1. MgO (magnesium monoxide), neutral V_O, O-rich: r²SCAN E_form 7.4 eV
2. Mn4WTa in P-3m1, no. 164, neutral V_Ta, Ta-rich: r²SCAN E_form 4.2 eV
3. ordered Mg0.5Zn0.5Se in I-42d, no. 122, neutral V_Mg, Mg-rich: r2SCAN+rVV10 E_form 5.4 eV
4. dinickel orthosilicate spinel, neutral V_O, O-rich: r2SCAN+U E_form 5.8 eV
5. AlInBaTe4 in P4/nbm, no. 125, neutral V_Ba, Ba-rich: r2SCAN+rVV10 E_form 6.8 eV
6. YMgIn in P-62m, neutral Mg vacancy, Mg-rich: r²SCAN E_form 1.6 eV
7. CuV2O6 (copper(II) metavanadate) in P-1, no. 2, neutral Vac_O, O-rich chemical potentials, position 2i, (x, y, z) = (0.08, 0.87, 0.75): r²SCAN E_form 3.3 eV
8. AlGaZnO4 in Imma, no. 74, neutral V_Zn, Zn-rich: r²SCAN E_form 7.4 eV
9. ordered Ba0.5Sr0.5TiO3 in P4/mmm, no. 123, neutral V_Sr, Sr-rich: r²SCAN E_form 9.6 eV
10. Sc3Ni20B6 in Fm-3m, neutral B vacancy, B-rich: r²SCAN E_form 2.2 eV
11. Ni4PrB in P6/mmm, no. 191, neutral V_Ni, Wyckoff position 2c at (1/3, 2/3, 0), Ni-rich limit: r²SCAN E_form 1.0 eV
12. SrSi2O5 in Cmce, no. 64, neutral V_O, 8f site at (0, 0.01, 0.76), O-rich conditions: r²SCAN E_form 5.3 eV
13. BaNiF4 (barium nickel tetrafluoride) in Cmc2_1, no. 36, neutral V_F, 4a site (0, 0.33, 0.77), F-rich conditions: r2SCAN+U E_form 5.4 eV
14. Ti5HfN5 in C2/m, no. 12, neutral V_Ti, Wyckoff 2c, x = 0, y = 0, z = 0.5, titanium-rich: r²SCAN E_form 2.5 eV
15. Sr3SeF3 in R-3, no. 148, neutral V_F, F-rich: r²SCAN E_form 6.5 eV
16. LaP5O14 (lanthanum ultraphosphate) in P2_1/c, no. 14, neutral V_O, 4e (0.27, 0.09, 0.38), O-rich environment: r²SCAN E_form 3.9 eV
17. In3Zr in I4/mmm, no. 139, neutral V_In, Wyckoff 4c, x = 0, y = 0.5, z = 0, indium-rich: r²SCAN E_form 0.8 eV
18. Al4Co3Fe in P4/mmm, no. 123, neutral V_Co, 1b lattice site, (x, y, z) = (0, 0, 0.5), Co-rich chemical potential limit: r²SCAN E_form 1.4 eV
19. Ni2CaO4 in P2/c, no. 13, neutral V_Ni, Wyckoff site 4g, x = 0.24, y = 0.5, z = 0.99, nickel-rich environment: r2SCAN+U E_form 4.2 eV
20. MoP2 in Cmc21, neutral Mo vacancy, Mo-rich: r²SCAN E_form 3.8 eV
21. monoclinic aluminum orthoniobate, neutral V_Nb, Nb-rich: r²SCAN E_form 14.5 eV
22. Ni2BiBP2O10 in P2_1/m, no. 11, neutral V_B, B-rich: r2SCAN+U E_form 10.6 eV
23. Ir3Y2Ge5 in Ibam, no. 72, neutral V_Ir, 4a site (0, 0, 0.25), Ir-rich conditions: r²SCAN E_form 1.3 eV
24. InGeSe3 in P-31m, no. 162, neutral V_Ge, Ge-rich: r2SCAN+rVV10 E_form 2.2 eV